First-principles data

crystal  space group  case  method  remark  direct multiphonon capture cross-section at 300 K (electron capture at charge +1) [cm²]  direct multiphonon capture cross-section at 150 K (electron capture at charge +1) [cm²]  direct multiphonon capture cross-section at 450 K (electron capture at charge +1) [cm²]  direct multiphonon capture coefficient at 300 K (electron capture at charge +1) [cm³/s]  activation energy of the capture cross-section near 300 K (electron capture at charge +1) [eV]
monoclinic hafnium dioxide  P2_1/c  Ag_Hf defect, overall spin moment 0 μB when the defect charge is +1, 1 μB when it is 0  HSE06 + one-dimensional multiphonon theory  one charge is never the lowest (negative U); the carrier changes its orbital on the way; one vibration describes it poorly; from an extrapolated curve; other routes probably dominate; such values missed their lab check badly, and real capture can be far faster  8.4e-18  1.6e-17  6.1e-18  7.8e-11  -0.02